Simulation summary

As$_{3}$CuNa$_{3}$ (space group C2/m) by r²SCAN -> ε′(633 nm) 8.7, imaginary part of the dielectric constant at a wavelength of 633 nm 8.4
Sr2LaSb2 (space group P-3m1) by r²SCAN+rVV10 -> interband imaginary permittivity ε″ at 0.5 eV 9.0, interband imaginary permittivity ε″ at 0.75 eV 6.3, interband imaginary permittivity ε″ at 1 eV 4.9, interband imaginary permittivity ε″ at 1.25 eV 3.2, interband imaginary permittivity ε″ at 1.5 eV 2.1, interband imaginary permittivity ε″ at 2 eV 8.0